First-principles data

Task: estimate the PET-OMat-S (machine-learned potential) result for Ni2Cu (space group P-3m1) (+1.5% biaxial strain in the (0001) plane).
Answer: E$_{strain}$ 5.514 meV per atom and average in-plane normal stress (+ tensile, − compressive) 5.118 GPa

Task: estimate the SOGGA result for stannite Cu2CdGeSe4 (space group I-42m) (-2.4% uniaxial strain along [110]).
Answer: E$_{strain}$ 2.835 meV per atom and axial stress under uniaxial loading (tensile positive) -1.651 GPa

Q: What does DFT-r2SCAN give for trigonal Cd$_6$S$_2$SeTe$_3$ (space group P3m1, #156) (-1.6% (10$\bar{1}$0) biaxial strain)?
A: The E$_{strain}$ is 3.753 meV per atom and the average in-plane normal stress (+ tensile, − compressive) is -1.102 GPa.

Task: estimate the PET-OMat-S (machine-learned potential) result for BaTiO3 (space group Amm2) (+3% shear strain between [010] and [100]).
Answer: E$_{strain}$ 4.018 meV per atom and shear component of the stress tensor 3.177 GPa

Q: What does SevenNet-l3i5 (machine-learned potential) give for NbNi8 (space group I4/mmm) (+1.5% biaxial strain in the (100) plane)?
A: The E$_{strain}$ is 4.843 meV per atom and the average in-plane normal stress (+ tensile, − compressive) is 4.474 GPa.

Q: What does DFT (LDA) give for HfTa (space group Pm-3m) (-1.5% biaxial strain in the (001) plane) (remark: doubtful)?
A: The E$_{strain}$ is 3.437 meV per atom.

Task: estimate the PET-OMat-S (machine-learned potential) result for Ga2AlAs3 (space group I-4m2) (+1.2% biaxial strain in the (001) plane).
Answer: E$_{strain}$ 2.244 meV per atom and average in-plane normal stress (+ tensile, − compressive) 1.225 GPa

Q: What does PET-OMAD-S (machine-learned potential) give for rhombohedral Ga$_2$AlB$_2$P$_5$ (space group R3m, #160) (under uniaxial strain of -2% in the [0001] direction)?
A: The E$_{strain}$ is 4.391 meV per atom and the axial stress under uniaxial loading (tensile positive) is -4.266 GPa.

Q: What does DFT (LDA) give for tetragonal TaFeGa$_5$ (space group P4/mmm, #123) ((001) plane strained biaxially by -2.25%, remaining dimensions unchanged)?
A: The E$_{strain}$ is 15.91 meV per atom and the average in-plane normal stress (+ tensile, − compressive) is -8.177 GPa.

Task: estimate the PET-MAD-S 1.6 (machine-learned potential) result for anti-K2NiF4-type Ca$_4$Bi$_2$O (under uniaxial strain of +1% in the [100] direction).
Answer: E$_{strain}$ 0.645 meV per atom and axial stress under uniaxial loading (tensile positive) 0.807 GPa

Q: What does EAM (force field) give for Fe3Al (space group Fm-3m) (-1% biaxial strain in the (111) plane)?
A: The E$_{strain}$ is 2.390 meV per atom and the average in-plane normal stress (+ tensile, − compressive) is -3.095 GPa.

Q: What does DFT-PBEsol give for tetragonal ordered Sr$_{0.5}$Ca$_{0.5}$F$_2$ (space group P4/mmm, #123) (-1% (001) biaxial strain)?
A: The E$_{strain}$ is 1.409 meV per atom and the average in-plane normal stress (+ tensile, − compressive) is -1.613 GPa.

Q: What does r2SCAN+rVV10 give for trigonal TiMoSe$_2$Te$_2$ (space group P3m1, #156) (+1.6% (0001) biaxial strain)?
A: The E$_{strain}$ is 5.748 meV per atom and the average in-plane normal stress (+ tensile, − compressive) is 2.447 GPa.

Task: estimate the PET-OMAD-S (machine-learned potential) result for trigonal ordered ZnS$_{0.625}$Se$_{0.25}$Te$_{0.125}$ (space group P3m1, #156) (-1.5% (0001) biaxial strain).
Answer: E$_{strain}$ 4.184 meV per atom and average in-plane normal stress (+ tensile, − compressive) -2.159 GPa

Q: What does DFT-PBEsol give for hexagonal tantalum(III) nitride (TaN) (space group P$\bar{6}$2m, #189) (+3% strain along [1$\bar{1}$00], no Poisson relaxation)?
A: The E$_{strain}$ is 16.45 meV per atom and the axial stress under uniaxial loading (tensile positive) is 15.48 GPa.

Q: What does PET-MAD-S 1.6 (machine-learned potential) give for tetragonal Sc$_2$TiCu (space group P4/mmm, #123) (under uniaxial strain of -0.5% in the [001] direction)?
A: The E$_{strain}$ is 0.095 meV per atom and the axial stress under uniaxial loading (tensile positive) is -0.309 GPa.

Q: What does DFT-r2SCAN give for cubic Re$_3$Ir (space group Pm$\bar{3}$m, #221) (+2% (001) biaxial strain) (remark: doubtful)?
A: The E$_{strain}$ is 18.76 meV per atom.

Task: estimate the MACE-MPA-0 (machine-learned potential) result for a sheet of ZrSnSSe3 (+2% uniaxial strain in its plane, at right angles to a shortest lattice vector, other dimensions held).
Answer: E$_{strain}$ 2.490 meV per atom and 2D uniaxial stress σ (positive in tension) 0.916 N/m

Q: What does SevenNet-0 (machine-learned potential) give for triclinic Pd$_2$CoNiSb$_8$ (space group P$\bar{1}$, #2) (+1.5% (001) biaxial strain)?
A: The E$_{strain}$ is 2.498 meV per atom and the average in-plane normal stress (+ tensile, − compressive) is 1.215 GPa.

Task: estimate the DFT-HSE06 result for RuAl2 (space group I4/mmm) (-0.5% uniaxial strain along [001]).
Answer: E$_{strain}$ 0.066 meV per atom and axial stress under uniaxial loading (tensile positive) -1.223 GPa

Q: What does DFT-r2SCAN give for hexagonal vanadium disilicide (+2% strain along [0001], no Poisson relaxation) (remark: doubtful)?
A: The E$_{strain}$ is 7.154 meV per atom.

Task: estimate the rev-vdW-DF2 result for monoclinic ordered Hf$_{0.5}$Zr$_{0.25}$Ti$_{0.25}$Se$_2$ (space group P2, #3) (+1.6% (100) biaxial strain).
Answer: E$_{strain}$ 4.513 meV per atom and average in-plane normal stress (+ tensile, − compressive) 1.962 GPa

Q: What does PET-OMat-S (machine-learned potential) give for rhombohedral SnSi$_7$C$_3$Ge$_5$ (space group R3m, #160) (+1.5% shear, axes [1$\bar{1}$00] and [11$\bar{2}$0])?
A: The E$_{strain}$ is 0.605 meV per atom and the shear component of the stress tensor is 0.727 GPa.

Q: What does MACE-MPA-0 (machine-learned potential) give for orthorhombic Zr$_2$Co$_2$Ni (space group Immm, #71) (-0.8% (001) biaxial strain)?
A: The E$_{strain}$ is 1.596 meV per atom and the average in-plane normal stress (+ tensile, − compressive) is -2.123 GPa.

Task: estimate the MACE-MPA-0 (machine-learned potential) result for orthorhombic MoRu$_3$Ni$_2$ (space group Amm2, #38) (under uniaxial strain of -1% in the [100] direction).
Answer: E$_{strain}$ 1.587 meV per atom and axial stress under uniaxial loading (tensile positive) -3.827 GPa

Q: What does EAM (force field) give for tetragonal TiAu$_4$ (space group I4/m, #87) (under uniaxial strain of -1.5% in the [110] direction)?
A: The E$_{strain}$ is 0.664 meV per atom and the axial stress under uniaxial loading (tensile positive) is -0.820 GPa.

Q: What does BEEF-vdW give for LaOsAl4 (space group Pmma) (+2.4% biaxial strain in the (010) plane) (remark: doubtful)?
A: The E$_{strain}$ is 9.728 meV per atom.

Q: What does EAM (force field) give for L1₁-ordered PtCu (under uniaxial strain of -0.5% in the [11$\bar{2}$0] direction)?
A: The E$_{strain}$ is 0.138 meV per atom and the axial stress under uniaxial loading (tensile positive) is -0.693 GPa.

Q: What does rigid-ion Morse (force field) give for monoclinic germanium(IV) oxide (GeO$_2$) (space group C2/m, #12) (under uniaxial strain of +0.5% in the [001] direction)?
A: The E$_{strain}$ is 0.052 meV per atom and the axial stress under uniaxial loading (tensile positive) is 0.127 GPa.

Q: What does rev-vdW-DF2 give for Mo4S3SeTe4 (space group P3m1) (+3% biaxial strain in the (0001) plane)?
A: The E$_{strain}$ is 21.82 meV per atom and the average in-plane normal stress (+ tensile, − compressive) is 5.171 GPa.

Q: What does PET-OMat-S (machine-learned potential) give for Nb4Al3 (space group I4/mmm) (-3% biaxial strain in the (001) plane)?
A: The E$_{strain}$ is 22.97 meV per atom and the average in-plane normal stress (+ tensile, − compressive) is -7.168 GPa.

Task: estimate the PET-OMat-S (machine-learned potential) result for rhombohedral Au$_4$B (space group R$\bar{3}$m, #166) ((0001) plane strained biaxially by -2.4%, remaining dimensions unchanged).
Answer: E$_{strain}$ 16.33 meV per atom and average in-plane normal stress (+ tensile, − compressive) -6.966 GPa